Calculated properties

Task: estimate the DFT (r2SCAN) result for Sc3Si5 (space group P-62m) (spin-orbit: if heavy).
Answer: phonon-limited resistivity at room temperature along the most conductive direction (r2SCAN, with any spin-orbit correction) 40.52 uOhm cm, resistivity anisotropy ρ_max/ρ_min (r2SCAN, with any spin-orbit correction) 1.09, electrical resistivity due to phonon scattering at 77 K in the Ziman approximation, using r2SCAN with any correction for spin-orbit interaction 4.36 uOhm cm, relative increase in electron-phonon resistivity with temperature at room temperature in r²SCAN (spin-orbit correction included, if any) 0.395 % per K, τ_Drude (300 K, r2SCAN, SOC-corrected where applicable) 9.8 fs and intraband plasma energy at the r2SCAN level 3.46 eV

Task: estimate the hybrid DFT (HSE06) result for NbAsO5 (space group P-1).
Answer: calculated bandgap energy 3.95 eV

Task: estimate the r2SCANh result for CdTiO3 (space group Pnma).
Answer: total magnetic moment per atom 0.00 μB per atom

Task: estimate the r2SCAN+rVV10 result for NaAlSi₅ (space group Cmc2₁).
Answer: total magnetic moment per atom 0.00 μB per atom